Calculated properties

Crystal, Symmetry, Method, Result
Zr₂Ni₂Rh, P4/mbm, r2SCAN, states at the Fermi level 0.83 per eV per atom
BaAu₂SiSe₃S, P1, r²SCAN+rVV10, "electrons per atom (filled shells, Ba 5p) 6.0; band centre from the valence band top (filled shells, Ba 5p) -13.63 eV; electrons per atom (filled shells, Au 5d) 9.6; band centre from the valence band top (filled shells, Au 5d) -3.70 eV; electrons per atom (filled shells, Si 3p) 2.3; electrons per atom (filled shells, Se 4p) 4.7"